DFT results

According to optB88-vdW//rev-vdW-DF2, the reaction CH3OH* → CH2OH* + H* on Si-terminated ZrSi2(021) (axes c < a < b) (remark: not checked against measurements) has a reaction energy (each species adsorbed separately) of -0.64 eV.

At the optB88-vdW//rev-vdW-DF2 level, decomposition of adsorbed CHCCHCHC to adsorbed CCHCHC and adsorbed CH on the Pt(111) surface (remark: not checked against measurements) shows a reaction energy (each species adsorbed separately) of -0.18 eV.

According to rev-vdW-DF2, the dissociation of adsorbed HCHO into adsorbed HCO and H on Rh(111) with 1.9 preadsorbed Cp ligands per nm² (supercell area of 1.57 nm²) (remark: not checked against measurements) has a reaction energy (each species adsorbed separately) of -0.55 eV.

At the rev-vdW-DF2 level, Rh(C2H4)2* → Rh(C2H4)* + C2H4* on the Al/Rh-terminated RhAl(110) surface with 11.9 preadsorbed Al atoms/nm² (supercell area of 1.01 nm²) (remark: this method puts whole depositions too far uphill) shows a reaction energy (each species adsorbed separately) of -0.93 eV.

At the rev-vdW-DF2 level, dissociation of adsorbed SiBrCH3 into adsorbed CH3 and SiBr on the (110) surface of tetragonal MoSi2, Mo/Si-terminated (remark: not checked against measurements) shows a reaction energy (each species adsorbed separately) of 0.30 eV.

According to RPBE//r²SCAN+rVV10, the etch step (*N)2(*NH)Si(NH2) + HF(g) + MeOH(g) → (*N)2(*NH)SiF + CH3OH(g) + NH3(g) (HF replacing NH2, with MeOH as the proton's relay) on β-Si3N4(0001) with 6.0 NH2 and 6.0 NH per nm² (1.50 nm² cell) (remark: not checked against measurements) has a reaction energy (from the separated reactants to the separated products) of -1.14 eV, a reaction energy (from the separated reactants to the adsorbed products, before desorption) of -1.07 eV and a desorption energy of both gaseous products of -0.07 eV.

According to HSE06-D3(BJ)//r²SCAN+rVV10 with a ωB97M-V cluster correction, the reaction SnCl3* + H* → SnCl2* + HCl(g) (elimination from an adsorbed fragment; the group's Cl leaves with the other site's H, and its Sn atom bonds to that site) at two bonded surface atoms (Ge-SnCl3 and Ge-H) on otherwise H-covered Si(110) (1.25 nm² cell) (remark: not checked against measurements) has a reaction energy (to the separated products) of 2.29 eV, a reaction energy (to the adsorbed products, before desorption) of 2.15 eV and a desorption energy of the gaseous product of 0.14 eV.

At the HSE06-D3(BJ)//r²SCAN+rVV10 level, the ligand transfer F* + SiF3Cl → Cl* + SiF4, which hands Cl to a top Zn atom (originally bonded to 4 F and 1 O) on fluorinated wurtzite ZnO(10-10), with 11.9 F per nm² (1.34 nm² cell) (remark: not checked against measurements; other bonds change too; the surface is metastable, as it has a lower form) shows a reaction energy (from the separated reactants to the adsorbed products, before desorption) of -0.80 eV.

According to rev-vdW-DF2, the reaction AlCpCl2* → AlCpCl* + Cl* on Al-terminated D023-ZrAl3(110) (remark: this method puts whole depositions too far uphill) has a reaction energy (each species adsorbed separately) of -0.01 eV.

According to HSE06-D3(BJ)//r²SCAN+rVV10, the ligand transfer F* + SiBr4 → Br* + SiFBr3, which hands Br to a top Mg atom (originally bonded to 5 F) on MgF2(110) facet (1.58 nm² supercell) (remark: not checked against measurements; the ligand ends on another atom) has a reaction energy (from the separated reactants to the separated products) of -0.19 eV and a desorption energy of the gaseous product of 0.56 eV.

At the r²SCAN+rVV10 level, the reaction O-Zr(C5H5)(NMe2)2* + O → O-Zr(C5H5)(NMe2)(NMeCH2)* + OH (hydrogen abstraction by a radical; following O-H* + ZrCp(NMe2)3 → O-Zr(C5H5)(NMe2)2* + HNMe2; the grafted Zr is bonded to one O of the surface) on (101)-oriented alpha-cristobalite SiO2 with a silanol number of 4.9 OH/nm2 (all single silanols) (cell area 1.63 nm²) (remark: not checked against measurements) shows a reaction energy (from the separated reactants to the separated products) of -0.72 eV.

According to rev-vdW-DF2, the surface step Si3H8* + Cl* → SiH3SiH2SiH2* + HCl* on the Ni/Si-terminated (010) surface of NiSi, indexed with axes b < a < c (remark: not checked against measurements; an adsorbate has partly split) has a reaction energy (each species adsorbed separately) of 0.55 eV.

According to rev-vdW-DF2, the reaction Ru(Me-amd)2* + O* → Ru(CH3NC(CH3)NCH2)(Me-amd)* + OH* on Ru(10-15) (Me-amd: N,N'-dimethylacetamidinate) (remark: this method puts whole depositions too far uphill) has a reaction energy (each species adsorbed separately) of 0.24 eV.

At the RPBE//rev-vdW-DF2 level, the loss of one F atom from adsorbed SiF4 to the Ir(100) surface, leaving SiF3* and F* (remark: not checked against measurements) shows a reaction energy (each species adsorbed separately) of 0.52 eV.

According to RPBE//rev-vdW-DF2, the elementary step WO(CH3)Cl3* + H* → WOCl3* + CH4* on W(110) (remark: this method puts whole depositions too far uphill) has a reaction energy (each species adsorbed separately) of -0.89 eV.

According to rev-vdW-DF2//r²SCAN+rVV10, the ligand transfer F* + GaCl3 → Cl* + GaFCl2, which hands Cl to a top Ga atom (originally bonded to 3 F and 2 O) on fluorine-passivated β-Ga2O3(010) with 11.6 fluorine atoms per nm² (1.37 nm² supercell) (remark: not checked against measurements; the ligand ends on another atom; the surface is metastable, as it has a lower form) has a reaction energy (from the most strongly bound state found to the separated products) of 1.65 eV.

According to optB88-vdW//rev-vdW-DF2, the reaction Ta(CH3O)4* → Ta(CH3O)3* + CH3O* on N-terminated ε-TaN(10-11) (remark: this method puts whole depositions too far uphill) has a reaction energy (each species adsorbed separately) of -0.23 eV.

At the r²SCAN+rVV10//rev-vdW-DF2 level, the Cl-loss step SiBrCl* → SiBr* + Cl* on the ScSi(010) slab (Sc/Si-terminated, bulk cell edges c < a < b) (remark: not checked against measurements; an adsorbate has partly split) shows a reaction energy (each species adsorbed separately) of -1.45 eV.

At the RPBE//rev-vdW-DF2 level, the dissociation of Si3H8* into SiH3SiH2SiH2* and H* on the Si-terminated HfSi(210) surface (lattice parameters b < c < a) (remark: not checked against measurements; an adsorbate has partly split) shows a reaction energy (each species adsorbed separately) of -0.27 eV.

At the rev-vdW-DF2 on r²SCAN+rVV10 geometries level, the reaction In-O + H2S → In-SH + H-O of one molecule with one In-O bond in amorphous InGaZnO4 network (at one 2.07 Å bond picked for a low transition state and for a low product, with the attacked In bonded to 5 O, and the leaving O to 1 Zn, 2 Ga and 1 In at angles of 93°, 117° and 129° to the bond) (remark: the same calculation in r2SCAN+rVV10 missed its lab check on reaction energies; a learned potential made the glass; other bonds change too; the search is unsure in glasses with a metal; the molecule splits at another bond first; the attacked bond doesn't fully break) shows a reaction energy (from the free gas and the empty glass, negative if favourable) of -0.05 eV.

At the RPBE//rev-vdW-DF2 level, dissociation of adsorbed SiH3CH3 into SiH2CH3* and H* on Si-terminated WSi2(112) (tetragonal phase) bearing 4.0 N(CH3)2 per nm² (supercell area of 1.24 nm²) (remark: not checked against measurements) shows a reaction energy (each species adsorbed separately) of 0.03 eV.

At the r²SCAN+rVV10//rev-vdW-DF2 level, dissociation of adsorbed CH3C(CH)O into CH3CCH* and O* on Al-terminated NiAl(100) (remark: not checked against measurements) shows a reaction energy (each species adsorbed separately) of -0.64 eV.

At the optB88-vdW//rev-vdW-DF2 level, the decomposition of SiF2* into SiF* and F* over Si/Ti-terminated TiSi2(131) in the C54 phase (lattice constants ordered a < b < c) (remark: not checked against measurements) shows a reaction energy (each species adsorbed separately) of -0.37 eV.

According to HSE06-D3(BJ)//r²SCAN+rVV10, the etch step (*C)2(*CH)CH + O(g) → (*C)2(*CH)C• + OH(g) (O• taking H) on diamond(100)-(2×1), with one H on each dimer atom (1.01 nm² cell) (remark: not checked against measurements; other bonds change too) has a reaction energy (from the separated reactants to the separated products) of 0.05 eV, a reaction energy (from the separated reactants to the adsorbed products, before desorption) of -0.96 eV and a desorption energy of the gaseous product of 1.01 eV.

According to r²SCAN+rVV10//rev-vdW-DF2, AlH(CH3)2* decomposition to Al(CH3)2* + H* over Al/Sc-terminated Al3Sc(111) with 10.3 atoms/nm² of predeposited scandium (supercell area of 1.16 nm²) (remark: this method puts whole depositions too far uphill; the program warned about an electronic state; it may split as it lands; may include the slab's own magnetism) has a reaction energy (each species adsorbed separately) of -0.53 eV.

At the r²SCAN+rVV10//rev-vdW-DF2 level, the reaction Mo(CH3C(CH2)(CH3)N)((CH3)3CN)(N(CH3)2)2* → Mo((CH3)3CN)(N(CH3)2)2* + CH3C(CH2)(CH3)N* on Mo/N-terminated β-Mo2N(001) (remark: this method puts whole depositions too far uphill) shows a reaction energy (each species adsorbed separately) of 0.05 eV.

At the RPBE//rev-vdW-DF2 level, the reaction Cu(P(CH3)3)(Cp)* + H* → Cu(P(CH3)3)* + CpH* on Al/Cu-terminated θ-CuAl2(101) (remark: this method puts whole depositions too far uphill; a bond is so stretched that an adsorbate may be little more than its pieces) shows a reaction energy (each species adsorbed separately) of -0.42 eV.

At the r²SCAN+rVV10//rev-vdW-DF2 level, the reaction Al(CH3)(Cp)* → Al(CH3)* + (Cp)* on Al/Ru-terminated RuAl(110) (remark: this method puts whole depositions too far uphill; an adsorbate's ring lies on the surface, and has nearly left its metal; the slab's lower magnetic state isn't used) shows a reaction energy (each species adsorbed separately) of -0.53 eV.

At the rev-vdW-DF2 level, the reaction Al(iPr-amd)(C2H5)* → Al(C2H5)* + iPr-amd* on Al/Cu-terminated η2-CuAl(001) (axes b < c < a) (iPr-amd: N,N'-diisopropylacetamidinate) (remark: this method puts whole depositions too far uphill) shows a reaction energy (each species adsorbed separately) of 0.40 eV.

At the RPBE//rev-vdW-DF2 level, the reaction H2* → 2 H* on Co/Si-terminated CoSi(100) precovered with 13.7 Si per nm² (supercell area of 1.17 nm²) (remark: not checked against measurements) shows a reaction energy (each species adsorbed separately) of -0.97 eV.

At the r²SCAN on r²SCAN+rVV10 geometries level, the reaction Si-C + H2S → Si-SH + H-C of one molecule with one Si-C bond in amorphous SiOCN with 11% H (modelled as Si40O40N18C10H14) (at one 1.88 Å bond picked as typical, with the attacked Si bonded to 2 O, 1 N and 1 C, and the leaving C to 2 H and 2 Si at angles of 106°, 106° and 129° to the bond) (remark: the same calculation in r2SCAN+rVV10 missed its lab check on reaction energies; the glass is a bond-switching model) shows a reaction energy (from the free gas and the empty glass, negative if favourable) of 1.59 eV.

According to RPBE//rev-vdW-DF2, the reaction CHCC* → CCC* + H* on Si-terminated Mo5Si3(110) (remark: not checked against measurements) has a reaction energy (each species adsorbed separately) of -0.06 eV.